When MgZn2Bi2 [P-3m1] is calculated with PET-OMAD-S (machine-learned potential), the elastic modulus C44 is 4.47 GPa, the ν (Hill average) is 0.415, the longitudinal sound speed in the polycrystalline material is 2.665 km/s, the vt (polycrystal) is 1.016 km/s and the Debye characteristic temperature from elastic data is 117.6 K.